Computed values

- Si2ON2 (Cmc21), Au on Si's site: HSE06 nearest-neighbour distance dNN of Au (neighbour: N), charge -2 1.99 Å, Au off-site displacement, q = -2 0.61 Å, nearest-neighbour distance dNN of Au (neighbour: O), charge -3 2.00 Å, Au off-site displacement, q = -3 0.87 Å, nearest-neighbour distance dNN of Au (neighbour: Si), charge -5 2.22 Å, Au off-site displacement, q = -5 1.04 Å
- gallium nitride GaN, Au_Ga: HSE06 nearest-neighbour distance dNN of Au (neighbour: N), charge +1 2.11 Å, Au off-site displacement, q = +1 0.02 Å, nearest-neighbour distance dNN of Au (neighbour: N), charge 0 2.10 Å, Au off-site displacement, q = 0 0.21 Å, nearest-neighbour distance dNN of Au (neighbour: N), charge -1 2.08 Å, Au off-site displacement, q = -1 0.33 Å
- wurtzite AlN (P63mc), interstitial Au: r2SCAN nearest-neighbour distance dNN of Au (neighbour: N), charge +2 1.98 Å, nearest-neighbour distance dNN of Au (neighbour: N), charge +1 1.98 Å, nearest-neighbour distance dNN of Au (neighbour: N), charge 0 2.07 Å, nearest-neighbour distance dNN of Au (neighbour: N), charge -1 2.14 Å
- indium aluminum nitride InAl7N8 (Cm), Au_Al, an ordered alloy, on the 4b site with 4 N neighbours at a mean 1.90 Å: DD-RSH-CAM nearest-neighbour distance dNN of Au (neighbour: N), charge -1 2.15 Å, Au off-site displacement, q = -1 0.11 Å, nearest-neighbour distance dNN of Au (neighbour: N), charge -2 2.23 Å, Au off-site displacement, q = -2 0.23 Å